DFT results

With PBE0-D3(BJ)//ωB97X-D3(BJ), we obtain for B<sub>2</sub>Cl<sub>4</sub> → BCl<sub>2</sub>BCl + Cl (gas phase) (parent molecule: diboron tetrachloride) (remark: not checked against measurements) a bond dissociation energy at 0 K of 4.64 eV.

With PBE0-D3(BJ)//ωB97X-D3(BJ), we obtain for LaCl<sub>3</sub>(AsH<sub>3</sub>)(g) dissociating to LaCl<sub>3</sub>(g) and AsH<sub>3</sub>(g) (remark: not checked against measurements) a bond dissociation energy at 0 K of 0.59 eV.

With PBE0-D3(BJ)//ωB97X-D3(BJ), we obtain for CoF(NH<sub>2</sub>)(g) dissociating to CoF(g) and NH<sub>2</sub>(g) (remark: not checked against measurements; a ground state's spin is unsure) a bond dissociation energy at 0 K of 3.53 eV.

Calculations on the gas-phase dissociation SeHMe → SeMe + H with CCSD(T)//ωB97X-D3(BJ) (remark: not checked against measurements) yield a bond dissociation energy at 0 K of 3.18 eV.